Relaxed structures from a DFT study of these cases:
- N on O's site with added H near the interface of amorphous Al2O3 on amorphous In3GaZn2O8
- N on O's site near the interface of amorphous Al2O3 on amorphous In3GaZn2O8

They can include metastable forms and reference structures, such as a clean host or a free molecule. Learned potentials proposed many of the starting structures, and made any amorphous part.

A periodic cell (Al52Ga10HIn30NO157Zn20, charge +3, net moment 1 μB), relaxed in r2SCAN:
271
Lattice="11 0 0 0 11 0 0 0 26.1985" pbc="T T T"
O 0.352 10.08 0.23
O 7.544 9.472 0.275
In 8.303 3.503 0.356
In 2.567 3.752 0.666
O 5.56 7.135 0.663
Zn 6.919 0.228 0.843
Zn 3.591 0.346 0.786
O 9.247 5.176 1.033
Ga 5.746 5.238 1.081
In 3.481 7.438 1.133
In 9.403 9.126 1.117
O 5.963 3.182 1.18
O 1.333 7.738 1.196
In 0.102 6.034 1.427
O 3.865 5.212 1.46
Zn 0.064 2.429 1.633
O 9.195 2.247 1.732
O 3.28 9.676 1.747
O 3.302 2.035 1.939
Zn 1.345 9.718 1.981
O 1.052 3.982 2.29
O 9.426 7.499 2.437
O 5.848 0.103 2.468
O 0.87 0.802 2.598
O 8.858 10.545 2.595
Zn 8.471 5.713 2.725
In 5.333 2.124 2.825
O 6.536 5.611 2.796
O 3.954 7.273 3.204
Ga 10.336 0.106 3.53
Ga 2.355 1.536 3.49
Zn 8.883 2.727 3.549
Zn 4.123 5.189 3.45
O 0.567 6.519 3.638
In 4.288 9.471 3.571
O 0.242 9.446 3.651
O 7.172 1.967 3.964
O 9.458 4.499 4.045
Ga 10.191 7.743 4.13
In 7.272 10.691 4.144
O 3.585 0.391 4.306
O 4.703 3.521 4.265
In 0.653 4.452 4.328
Zn 2.31 7.135 4.295
O 6.129 8.946 4.305
In 6.419 6.891 4.557
O 10.055 1.494 4.668
O 2.645 5.297 4.848
O 1.784 2.579 4.912
O 8.538 7.109 5.039
O 2.917 8.748 5.237
Zn 1.156 9.511 5.402
O 8.846 10.121 5.56
In 6.344 2.875 5.654
O 6.872 4.963 5.713
O 10.848 8.094 5.918
Zn 4.378 0.483 6.06
O 6.447 0.542 6.058
In 8.976 5.018 6.072
In 3.179 3.855 6.157
O 5.135 6.873 6.233
O 0.131 4.819 6.358
In 9.081 0.984 6.466
Zn 1.133 1.629 6.496
O 4.532 2.347 6.654
O 8.207 2.962 6.792
In 8.878 8.391 6.85
O 1.002 10.728 6.87
Zn 0.403 6.57 7.072
In 3.899 8.235 7.083
Zn 5.867 5.474 7.31
O 10.553 2.147 7.458
O 4.333 10.266 7.604
O 9.384 6.428 7.683
O 2.091 2.794 7.78
O 1.776 7.798 7.871
O 4.153 4.697 8.04
O 7.17 8.736 7.975
In 6.459 10.754 8.054
Ga 0.897 9.495 8.222
O 8.396 0.589 8.426
In 4.014 2.558 8.711
O 10.153 9.188 8.81
In 7.777 2.792 8.888
O 6.821 4.834 8.906
O 5.954 1.713 8.972
In 0.385 3.171 9.129
O 4.42 7.928 9.175
Zn 8.63 5.613 9.267
O 9.444 3.868 9.743
Zn 2.222 7.509 9.793
O 1.825 9.684 9.82
In 3.988 9.97 9.849
O 3.379 0.966 9.945
In 6.591 8.126 9.889
In 4.755 5.315 9.985
In 9.303 0.124 10.233
O 10.984 1.318 10.19
O 6.088 10.159 10.207
O 1.804 3.971 10.389
O 8.496 7.206 10.433
Ga 10.115 8.105 10.352
Zn 1.626 0.522 10.568
O 0.487 6.969 10.64
O 4.586 3.337 10.687
Zn 5.925 1.632 10.943
O 7.967 1.699 10.906
O 3.163 6.401 11.058
O 6.006 6.487 11.147
O 9.85 9.556 11.547
Ga 2.974 3.108 11.587
In 9.164 3.017 11.94
In 1.33 5.489 11.928
O 3.747 9.537 12.018
N 2.232 1.464 12.22
Zn 7.847 6.456 12.189
In 4.513 7.448 12.329
O 10.868 3.973 12.447
H 3.058 0.947 12.534
O 7.95 4.602 12.648
O 5.28 1.212 12.687
O 6.267 8.532 12.712
Zn 5.566 10.319 12.781
O 2.904 4.356 12.895
O 10.037 1.373 13.237
Ga 9.923 8.997 13.325
O 8.722 7.593 13.536
Ga 0.842 1.45 13.551
In 2.469 9.367 13.654
O 0.613 8.381 13.773
O 3.422 7.474 14.031
O 0.801 5.707 14.05
Ga 5.907 2.033 14.195
Al 10.942 4.214 14.185
O 5.679 3.881 14.256
Al 7.508 4.232 14.316
O 7.729 2.414 14.381
Zn 3.886 4.55 14.434
O 1.423 10.981 14.495
In 7.141 8.521 14.62
O 0.944 2.87 14.721
O 6.367 10.482 14.66
O 9.436 9.96 14.843
Al 0.712 7.112 15.019
O 9.436 4.465 15.093
In 9.152 1.091 15.198
O 7.283 5.716 15.386
O 3.072 9.38 15.714
O 5.263 1.587 15.917
O 10.186 7.279 15.931
Al 3.656 7.644 15.888
O 4.065 5.793 15.973
Al 8.973 5.971 15.99
O 5.63 7.705 15.968
O 1.923 6.891 16.245
Al 1.847 10.546 16.232
Al 6.154 0.077 16.288
O 3.02 3.546 16.269
Al 9.759 9.003 16.345
Al 5.785 5.887 16.441
Al 1.236 2.645 16.493
O 8.07 8.53 16.648
O 10.398 2.068 16.675
Al 2.38 5.2 16.713
O 7.833 0.427 16.784
O 2.087 1.154 16.851
Al 4.561 2.894 16.936
O 0.311 9.757 16.916
O 0.652 4.325 17.038
O 5.755 4.202 17.238
Al 9.78 3.591 17.384
O 5.502 9.88 17.411
Al 6.54 8.314 17.518
O 8.906 5.187 17.578
O 8.053 2.904 17.833
O 3.861 7.791 17.871
O 6.634 6.443 17.997
Al 7.276 4.472 18.139
O 2.599 10.287 18.226
Al 7.922 1.244 18.345
O 4.22 2.06 18.43
Al 4.098 9.442 18.37
O 2.536 5.317 18.467
Al 2.571 1.161 18.687
Al 0.845 9.656 18.655
O 1.424 2.567 18.784
Al 2.706 6.991 18.924
Al 1.1 4.361 19.081
O 1.31 8.018 19.145
O 6.479 0.642 19.187
O 10.211 3.511 19.192
O 10.136 9.112 19.237
O 6.829 8.588 19.276
O 9.326 0.897 19.374
Al 10.887 1.856 19.542
O 0.054 5.756 19.536
O 0.775 0.207 19.584
Al 7.215 6.856 19.717
Al 10.653 7.459 19.825
Al 5.08 1.606 19.943
O 7.503 4.781 19.895
Al 9.418 5.038 19.99
O 8.939 6.839 20.076
O 4.529 9.418 20.166
Al 6.384 10.046 20.311
Al 9.474 10.364 20.267
O 3.362 0.947 20.386
O 3.437 6.826 20.517
O 1.839 4.275 20.873
O 5.93 6.446 20.9
O 5.885 2.906 20.954
O 7.974 10.233 21.106
O 0.416 1.913 21.291
Al 6.112 4.697 21.333
Al 4.808 7.813 21.313
O 5.567 0.432 21.407
Al 0.941 0.203 21.474
Al 2.931 5.495 21.53
Al 3.819 10.586 21.479
O 0.157 7.479 21.62
O 2.12 9.874 21.574
O 9.771 4.61 21.688
O 10.435 10.341 21.736
O 6.129 8.836 22.003
Al 1.384 3.087 22.095
O 4.31 4.615 22.211
Al 6.434 1.768 22.285
Al 1.756 8.281 22.45
Al 0.024 5.673 22.57
O 1.748 6.37 22.594
O 3.602 8.201 22.642
O 8.12 2.209 22.723
Al 7.549 9.554 22.679
O 7.151 4.826 22.847
O 2.764 2.404 23.011
Al 8.724 3.95 22.972
O 0.691 4.085 23.34
O 3.974 10.908 23.311
O 0.99 0.422 23.445
Al 4.111 3.437 23.539
O 8.981 8.889 23.479
Al 10.445 10.003 23.454
O 7.029 0.021 23.657
O 5.562 2.42 23.699
O 9.886 5.977 23.834
Al 2.635 0.856 23.898
O 0.746 8.815 23.883
O 4.976 6.368 24.141
Al 8.372 1.273 24.258
Al 6.545 5.735 24.275
Al 4.135 7.847 24.269
Al 5.378 10.754 24.393
Al 9.223 7.406 24.481
O 9.8 0.288 24.588
O 9.334 3.445 24.595
O 7.526 7.109 24.872
O 5.342 9.057 24.87
Al 0.053 3.881 24.97
O 3.984 3.398 25.319
Al 0.502 0.622 25.385
O 2.774 7.98 25.362
O 2.324 0.632 25.573
Al 5.662 2.59 25.621
O 6.591 4.572 25.606
O 7.435 1.766 25.68
Al 0.998 8.412 25.666
O 5.162 0.756 25.846
O 0.42 2.348 25.865
O 10.241 7.801 25.855
Al 6.526 8.192 25.88
O 1.023 4.968 25.979

A periodic cell (Al52Ga10HIn30NO157Zn20, charge +4), relaxed in r2SCAN:
271
Lattice="11 0 0 0 11 0 0 0 26.1985" pbc="T T T"
O 0.367 10.109 0.213
In 8.298 3.49 0.31
O 7.534 9.444 0.294
In 2.565 3.74 0.637
O 5.573 7.107 0.636
Zn 6.852 0.18 0.823
Zn 3.56 0.347 0.761
O 9.277 5.13 1.049
Ga 5.75 5.22 1.057
In 3.489 7.43 1.101
In 9.402 9.136 1.134
O 5.98 3.165 1.165
O 1.343 7.753 1.199
O 3.872 5.196 1.436
In 0.121 6.051 1.436
Zn 0.081 2.431 1.589
O 9.205 2.278 1.737
O 3.294 9.676 1.725
O 3.318 2.03 1.937
Zn 1.356 9.727 1.945
O 1.052 3.969 2.293
O 5.852 0.083 2.498
O 9.439 7.489 2.457
O 0.871 0.805 2.573
O 8.88 10.563 2.612
Zn 8.482 5.708 2.711
In 5.348 2.115 2.81
O 6.549 5.602 2.783
O 3.978 7.26 3.168
Zn 4.149 5.182 3.41
Ga 10.369 0.115 3.536
Ga 2.362 1.516 3.472
In 4.344 9.46 3.526
Zn 8.898 2.722 3.555
O 0.252 9.439 3.638
O 0.579 6.506 3.662
O 7.194 1.952 3.949
O 9.454 4.494 4.046
O 4.738 3.527 4.247
Ga 10.211 7.735 4.156
In 7.307 10.681 4.176
O 3.536 0.326 4.301
In 0.659 4.417 4.328
Zn 2.347 7.113 4.272
O 6.181 8.917 4.267
In 6.462 6.879 4.55
O 10.067 1.503 4.667
O 2.659 5.277 4.81
O 1.798 2.541 4.906
O 8.575 7.117 5.072
O 3.024 8.68 5.233
Zn 1.272 9.478 5.291
In 6.387 2.838 5.644
O 8.866 10.136 5.633
O 6.884 4.958 5.71
Zn 4.357 0.414 6.036
O 6.395 0.476 6.023
O 10.914 8.102 5.95
In 3.223 3.824 6.075
In 8.984 4.991 6.078
O 5.22 6.906 6.275
O 0.125 4.725 6.375
In 9.202 1.002 6.525
Zn 1.253 1.533 6.518
O 4.563 2.307 6.578
O 8.215 2.922 6.795
O 1.323 10.598 6.81
In 8.906 8.385 6.896
Zn 0.431 6.492 7.027
In 3.927 8.218 7.136
Zn 5.896 5.466 7.301
O 10.759 1.702 7.664
O 2.164 2.847 7.718
O 9.406 6.4 7.673
O 4.336 10.274 7.664
O 1.854 7.628 7.848
O 4.213 4.707 8.025
Ga 0.945 9.303 8.048
In 6.474 10.727 8.025
O 7.196 8.723 8.07
O 8.386 0.57 8.455
In 4.09 2.539 8.595
O 10.225 9.116 8.737
In 7.781 2.775 8.882
O 6.835 4.817 8.896
O 5.957 1.682 8.957
In 0.339 3.152 8.987
Zn 8.639 5.622 9.262
O 4.358 7.946 9.281
O 9.452 3.869 9.695
O 1.853 9.622 9.676
Zn 2.342 7.397 9.796
In 3.945 10.068 9.872
O 3.102 1.125 10.037
In 4.845 5.264 10.004
In 6.605 8.203 10.015
Zn 1.302 0.356 10.129
O 6.033 10.243 10.218
In 9.289 0.156 10.259
O 1.746 3.89 10.33
Ga 10.186 8.082 10.318
O 8.546 7.209 10.429
O 10.907 1.463 10.495
O 4.606 3.295 10.635
O 0.573 6.952 10.624
O 7.96 1.715 10.917
Zn 5.973 1.595 10.951
Ga 2.925 2.71 11.097
O 3.206 6.205 11.157
O 6.042 6.489 11.162
O 9.885 9.555 11.495
In 9.228 2.977 11.933
In 1.335 5.366 11.869
O 3.716 9.55 11.983
Zn 7.923 6.411 12.168
In 4.511 7.454 12.312
O 10.882 3.971 12.491
O 7.954 4.56 12.586
O 6.249 8.596 12.637
O 5.278 1.241 12.696
Zn 5.499 10.351 12.809
N 2.507 2.376 12.883
O 2.696 3.827 13.094
O 10.068 1.407 13.306
H 3.31 1.901 13.303
Ga 9.904 9.037 13.301
O 8.693 7.635 13.485
In 2.449 9.391 13.62
Ga 0.854 1.619 13.671
O 0.591 8.425 13.754
O 0.896 5.726 13.992
O 3.406 7.496 13.997
Ga 5.935 2.057 14.203
O 5.662 3.901 14.175
Al 10.92 4.301 14.219
Al 7.52 4.268 14.28
O 1.497 0.073 14.421
O 7.735 2.451 14.423
Zn 3.853 4.412 14.522
In 7.107 8.521 14.586
O 6.328 10.48 14.655
O 9.405 9.984 14.826
O 0.787 2.959 14.908
O 9.382 4.585 15.003
Al 0.713 7.133 14.972
In 9.156 1.124 15.253
O 7.23 5.749 15.345
O 3.041 9.391 15.674
O 5.235 1.608 15.907
O 4.027 5.795 15.929
O 10.177 7.288 15.873
Al 3.627 7.656 15.867
O 5.596 7.718 15.942
Al 8.916 6.024 15.982
O 1.898 6.911 16.222
Al 1.836 10.57 16.2
Al 6.123 0.088 16.285
O 2.988 3.559 16.304
Al 9.745 9.002 16.311
Al 5.745 5.895 16.416
Al 1.163 2.674 16.648
O 8.056 8.488 16.61
Al 2.34 5.228 16.726
O 7.8 0.439 16.789
O 10.332 2.079 16.809
O 2.035 1.164 16.852
O 0.293 9.773 16.875
Al 4.526 2.887 16.971
O 0.599 4.384 17.114
O 5.716 4.208 17.219
O 5.479 9.881 17.392
Al 9.719 3.613 17.482
O 8.846 5.194 17.543
Al 6.518 8.317 17.497
O 7.997 2.917 17.887
O 3.837 7.792 17.855
O 6.593 6.445 17.981
Al 7.226 4.493 18.144
O 2.586 10.281 18.195
Al 7.888 1.247 18.364
O 4.176 2.036 18.443
Al 4.082 9.441 18.363
O 2.523 5.343 18.471
Al 0.821 9.66 18.625
Al 2.513 1.131 18.704
O 1.387 2.597 18.744
Al 2.689 7.011 18.941
Al 1.083 4.404 19.1
O 1.289 8.033 19.139
O 6.443 0.628 19.192
O 10.121 9.136 19.227
O 10.167 3.538 19.259
O 6.806 8.595 19.252
O 9.297 0.906 19.39
O 0.784 0.237 19.538
Al 10.851 1.869 19.537
O 0.02 5.781 19.558
Al 7.184 6.868 19.706
O 7.477 4.799 19.899
Al 10.636 7.497 19.892
Al 5.038 1.583 19.954
Al 9.389 5.075 20.052
O 8.904 6.863 20.066
O 4.51 9.411 20.156
Al 6.36 10.037 20.313
Al 9.446 10.368 20.267
O 3.321 0.925 20.402
O 3.413 6.83 20.532
O 5.867 2.895 20.941
O 1.837 4.3 20.87
O 5.904 6.446 20.887
O 7.952 10.225 21.104
O 0.425 1.921 21.268
Al 6.094 4.696 21.32
Al 4.789 7.813 21.301
Al 0.94 0.205 21.449
O 5.536 0.417 21.417
Al 3.778 10.544 21.491
Al 2.932 5.508 21.58
O 0.139 7.468 21.624
O 2.08 9.849 21.559
O 9.745 4.685 21.747
O 10.415 10.383 21.722
O 6.124 8.819 21.985
Al 1.38 3.096 22.087
O 4.332 4.612 22.212
Al 6.412 1.759 22.263
Al 1.71 8.206 22.415
Al 0.096 5.751 22.576
O 3.604 8.244 22.622
O 8.107 2.167 22.718
O 1.856 6.336 22.715
Al 7.548 9.518 22.668
O 7.142 4.804 22.831
Al 8.7 3.896 22.944
O 2.77 2.409 22.988
O 0.686 4.077 23.322
O 3.945 10.898 23.323
O 0.981 0.428 23.442
Al 10.454 9.996 23.43
Al 4.114 3.428 23.53
O 8.987 8.874 23.472
O 5.56 2.397 23.694
O 7.015 10.971 23.662
Al 2.62 0.876 23.888
O 0.738 8.807 23.879
O 10.081 6.002 23.967
O 4.99 6.378 24.133
Al 8.327 1.193 24.239
Al 4.117 7.85 24.242
Al 6.558 5.723 24.254
Al 5.359 10.73 24.379
Al 9.27 7.408 24.488
O 9.787 0.274 24.573
O 9.296 3.523 24.584
O 7.56 7.083 24.85
Al 0.008 4.006 24.934
O 5.344 9.037 24.86
O 3.995 3.389 25.311
Al 0.474 0.666 25.352
O 2.779 7.998 25.361
O 2.301 0.732 25.573
Al 5.66 2.568 25.606
O 6.589 4.565 25.592
O 7.434 1.739 25.671
Al 0.997 8.428 25.654
O 5.158 0.731 25.844
O 0.35 2.403 25.832
Al 6.54 8.166 25.848
O 10.234 7.829 25.897
O 1.043 4.99 26

A periodic cell (Al52Ga10HIn30NO157Zn20), relaxed in r2SCAN:
271
Lattice="11 0 0 0 11 0 0 0 26.1985" pbc="T T T"
O 7.543 9.477 0.242
O 0.334 10.069 0.207
In 8.232 3.518 0.409
O 5.536 7.164 0.621
In 2.554 3.737 0.652
Zn 6.946 0.243 0.812
Zn 3.603 0.332 0.777
O 9.223 5.182 1.004
Ga 5.726 5.272 1.052
In 3.46 7.45 1.103
In 9.397 9.109 1.084
O 5.973 3.188 1.151
O 1.31 7.733 1.155
O 3.851 5.214 1.418
In 0.088 6.026 1.42
Zn 0.043 2.397 1.634
O 9.174 2.23 1.708
O 3.272 9.667 1.735
O 3.289 2.026 1.913
Zn 1.337 9.72 1.963
O 1.038 3.956 2.267
O 5.853 0.101 2.421
O 9.444 7.487 2.403
O 0.861 0.776 2.576
O 8.856 10.518 2.573
Zn 8.461 5.721 2.719
In 5.33 2.11 2.792
O 6.528 5.633 2.752
O 3.931 7.254 3.162
Zn 4.126 5.183 3.427
Ga 10.322 0.075 3.534
Ga 2.34 1.532 3.478
Zn 8.867 2.718 3.535
O 0.569 6.495 3.598
O 0.246 9.426 3.635
In 4.283 9.444 3.567
O 7.158 1.961 3.932
O 9.441 4.495 4.007
Ga 10.198 7.721 4.113
In 7.266 10.693 4.145
O 4.714 3.518 4.198
O 6.15 8.915 4.22
O 3.563 0.367 4.264
In 0.649 4.42 4.309
Zn 2.305 7.11 4.283
O 10.048 1.504 4.611
In 6.425 6.875 4.577
O 2.652 5.277 4.823
O 1.77 2.566 4.893
O 8.547 7.117 5.005
O 2.93 8.712 5.204
Zn 1.171 9.486 5.393
In 6.306 2.864 5.626
O 8.867 10.158 5.552
O 6.863 4.98 5.681
O 10.854 8.075 5.889
Zn 4.316 0.488 6.041
O 6.358 0.492 5.976
In 8.967 4.974 6.062
In 3.131 3.888 6.207
O 5.118 6.865 6.234
O 0.114 4.84 6.291
In 9.17 1.031 6.481
Zn 1.159 1.601 6.538
O 4.498 2.361 6.604
O 8.128 2.935 6.739
In 8.904 8.398 6.836
O 1.158 10.662 6.875
Zn 0.394 6.553 7.07
In 3.879 8.22 7.088
Zn 5.861 5.45 7.313
O 10.593 2.024 7.527
O 4.322 10.249 7.561
O 9.368 6.404 7.66
O 2.106 2.845 7.75
O 1.784 7.753 7.855
O 7.154 8.703 7.908
In 6.446 10.734 7.979
O 4.172 4.688 8.076
Ga 0.939 9.477 8.238
O 8.375 0.517 8.384
In 3.975 2.506 8.703
In 7.776 2.755 8.831
O 10.18 9.126 8.773
O 5.944 1.689 8.878
O 6.832 4.803 8.913
In 0.393 2.961 9.156
O 4.394 7.977 9.185
Zn 8.645 5.575 9.258
O 9.431 3.828 9.769
Zn 2.247 7.49 9.8
In 6.55 8.104 9.819
In 3.974 10.038 9.816
O 3.293 0.972 9.904
O 1.823 9.579 9.863
In 4.793 5.169 10.047
In 9.299 0.096 10.191
O 6.1 10.149 10.165
Ga 10.136 8.042 10.326
O 10.959 1.254 10.373
O 1.832 3.72 10.441
O 8.481 7.194 10.394
O 0.484 6.858 10.6
O 4.606 3.212 10.734
Zn 1.623 0.351 10.828
O 7.919 1.665 10.827
Zn 5.911 1.555 10.863
O 3.185 6.314 11.022
O 5.99 6.478 11.124
O 9.834 9.503 11.504
Ga 3.025 2.732 11.673
In 1.419 5.309 11.812
In 9.028 3.031 11.868
O 3.795 9.499 11.981
Zn 7.803 6.519 12.166
In 4.476 7.447 12.29
N 2.182 1.235 12.474
O 10.877 3.747 12.473
O 5.414 1.188 12.673
O 7.963 4.651 12.661
O 6.264 8.484 12.717
Zn 5.575 10.296 12.758
O 2.897 4.176 12.866
Ga 0.587 1.932 13.048
O 9.851 1.359 13.173
Ga 9.922 9.027 13.295
O 8.735 7.607 13.525
In 2.488 9.541 13.6
O 0.642 8.498 13.745
O 0.712 5.763 13.849
O 3.369 7.544 13.988
Ga 5.919 2.052 14.183
O 5.681 3.901 14.233
Al 10.89 4.285 14.183
H 1.935 0.75 14.314
Al 7.508 4.263 14.329
Zn 3.86 4.51 14.385
O 7.718 2.463 14.476
In 7.134 8.496 14.609
O 1.369 0.03 14.669
O 0.822 2.892 14.688
O 6.358 10.441 14.669
O 9.438 9.961 14.844
Al 0.738 7.139 14.883
O 9.406 4.541 15.078
In 9.182 1.098 15.179
O 7.258 5.751 15.38
O 3.077 9.396 15.706
Al 3.624 7.643 15.829
O 5.25 1.579 15.908
O 4.046 5.785 15.916
O 10.226 7.284 15.857
Al 8.95 6.04 15.994
O 5.606 7.706 15.963
O 1.9 6.851 16.143
O 3 3.533 16.235
Al 6.153 0.071 16.279
Al 9.782 8.983 16.319
Al 1.189 2.636 16.412
Al 5.751 5.885 16.422
Al 1.875 10.52 16.366
O 8.098 8.44 16.638
O 10.374 2.071 16.688
Al 2.361 5.19 16.692
O 7.836 0.41 16.775
O 2.054 1.184 16.905
Al 4.534 2.88 16.932
O 0.642 4.308 17.009
O 0.302 9.74 16.956
O 5.727 4.198 17.218
Al 9.769 3.604 17.383
O 5.495 9.868 17.4
Al 6.538 8.299 17.5
O 8.878 5.195 17.557
O 8.032 2.908 17.817
O 3.812 7.771 17.856
O 6.597 6.434 17.985
Al 7.251 4.472 18.122
O 2.586 10.283 18.209
Al 7.915 1.247 18.328
Al 4.082 9.418 18.347
O 4.206 2.071 18.446
O 2.525 5.323 18.443
Al 2.539 1.194 18.727
Al 0.814 9.649 18.703
O 1.427 2.61 18.875
Al 2.687 6.981 18.96
Al 1.091 4.394 19.099
O 6.466 0.64 19.161
O 10.184 3.521 19.178
O 1.311 8.029 19.173
O 6.812 8.582 19.253
O 10.13 9.124 19.285
O 9.317 0.913 19.367
O 0.02 5.786 19.437
O 0.776 0.236 19.578
Al 10.873 1.884 19.554
Al 7.191 6.847 19.706
O 7.477 4.774 19.876
Al 9.413 5.069 19.949
Al 10.64 7.467 19.918
Al 5.073 1.59 19.961
O 8.902 6.842 20.047
O 4.507 9.397 20.138
Al 6.359 10.039 20.29
Al 9.455 10.389 20.274
O 3.346 0.926 20.395
O 3.405 6.812 20.557
O 1.801 4.362 20.922
O 5.905 6.433 20.878
O 5.896 2.875 20.969
O 7.947 10.251 21.078
O 0.399 1.932 21.301
Al 6.112 4.676 21.323
Al 4.797 7.807 21.304
O 5.549 0.407 21.381
Al 0.924 0.221 21.488
Al 3.774 10.531 21.48
O 9.819 4.661 21.629
O 0.13 7.456 21.629
O 2.059 9.861 21.552
Al 2.917 5.536 21.663
O 10.385 10.426 21.752
O 6.136 8.827 21.97
Al 1.341 3.128 22.099
O 4.335 4.604 22.21
Al 6.485 1.714 22.305
Al 1.675 8.187 22.401
Al 0.087 5.78 22.532
O 3.594 8.295 22.591
O 8.147 2.312 22.691
Al 7.523 9.603 22.663
O 7.156 4.878 22.831
O 1.86 6.336 22.826
O 2.736 2.435 23.004
Al 8.797 4.12 22.978
O 0.611 4.073 23.349
O 3.959 10.939 23.294
O 0.994 0.44 23.443
Al 10.407 10.008 23.446
Al 4.114 3.423 23.516
O 8.938 8.911 23.479
O 6.998 0.104 23.57
O 5.56 2.413 23.687
O 9.776 5.9 23.766
Al 2.63 0.882 23.889
O 0.71 8.827 23.866
O 4.958 6.437 24.086
Al 6.508 5.767 24.241
Al 4.101 7.909 24.219
Al 8.521 1.523 24.263
Al 9.198 7.388 24.426
Al 5.383 10.805 24.354
O 9.804 0.333 24.575
O 9.315 3.367 24.604
O 5.344 9.101 24.822
O 7.505 7.119 24.851
Al 0.043 3.853 24.98
O 3.974 3.391 25.299
O 2.774 8.048 25.349
Al 0.51 0.609 25.366
O 2.33 0.623 25.564
Al 5.656 2.59 25.593
O 6.555 4.606 25.577
Al 0.982 8.412 25.628
O 7.433 1.79 25.653
O 5.161 0.769 25.83
O 10.225 7.774 25.799
Al 6.506 8.218 25.838
O 0.435 2.332 25.867
O 0.996 4.958 25.975
